Formula; Space group; System; expt.; Theory; Remark; Result
SnO; Cmce; -; SnO (P4/nmm): band gap 0.7 eV (indirect, approximate); DFT-HSE06; -; calculated bandgap energy 2.1 eV
Lu2ZrO5; Cmcm; (100) surface; -; DFT-r2SCAN; -; surface energy σ 1.0 J m⁻²
pyrite-type ZnSe2; -; (100) facet, slab: large; -; the study of adsorption in HSE06+D4 (starting from r2SCAN's structures); -; adsorption energy E_ads of CO calculated using HSE06 with the D4 dispersion correction -0.29 eV
HgZn2S3; Imm2; -; -; r2SCAN+rVV10; -; magnetization M 0.0 μB/atom
WZ InAs; -; -; -; r2SCAN+rVV10; -; lowest antisite pair formation energy 2.81 eV
Nb5Si3; P63/mcm; dilute Mg solute; -; DFT-r2SCAN; -; "enthalpy of dissolution per Mg atom 0.76 eV; ΔH_sol(Mg) at saturation 0.76 eV; relaxation volume of the Mg solute 2.5 Å³"
Co7Mo6; #166; -; -; DFT-r2SCAN; the magnetic order is undecided; magnetization M 0.9 μB/atom
PdCu8B8C31N32; #1; -; -; DFT-r2SCAN; -; cell volume per atom 16 A^3/atom
In2Rb4S5; #2; -; -; G0W0 with spin-orbit coupling; -; calculated bandgap energy 4.0 eV
SiSeS; P21/c; -; -; HSE06 with spin-orbit coupling; -; "minimum direct gap minus fundamental gap from HSE06 with spin-orbit coupling 0.02 eV; HSE06 band gap reduction due to spin-orbit coupling 0.01 eV"
MgBa2P2; #36; (130) facet; -; r2SCAN+rVV10; -; ionization potential 3.2 eV
Ni5Co5Fe2; #123; -; -; DFT-r2SCAN; -; cell volume per atom 11 A^3/atom
SnNb; #63; -; -; DFT-r2SCAN; -; cell volume per atom 20 A^3/atom
Ta5Si3N; P63/mcm; -; -; DFT-PBEsol; -; "shear modulus of elasticity 133 GPa; elastic modulus 337 GPa"
Ga3Au3Ca; #11; interstitial Ne atom; -; DFT-r2SCAN; with the framework broken; binding energy for single-Ne insertion -1.51 eV
ordered ZnGe0.5Si0.5N2; #4; -; -; r2SCAN+rVV10; -; enthalpy of formation -0.7 eV/atom